First-principles data

| Compound | Case | Method | Remark | Core-level O 1s binding-energy shift (relative to its element's mean in the defect-free film) [eV] |
|---|---|---|---|---|
| amorphous In-Ga oxide (In:Ga = 2:1) | O atom (neighbours Ga at 1.89 Å (which has 4 O), Ga at 1.94 Å (4 O), In at 2.39 Å (6 O); 3.24 Å from the defect) at an O vacancy (charge 0; the missing O was bonded to 1 In and 2 Ga; nearest metals In at 1.7 Å, Ga at 1.8 Å, Ga at 2.5 Å, Ga at 3.3 Å and In at 3.4 Å) | r²SCAN ΔSCF | not checked against measurements; a learned potential made the glass; includes a lasting rearrangement of the glass | 0.52 |
| amorphous Ga-Zn oxide (Ga:Zn = 1:2) | O atom (neighbours Ga at 1.87 Å (which has 4 O), Ga at 1.91 Å (4 O), Zn at 2.00 Å (4 O), Zn at 2.38 Å (5 O)), defect-free, quenched sample 2 | LAK ΔSCF on r²SCAN geometries | not checked against measurements; a learned potential made the glass | 0.34 |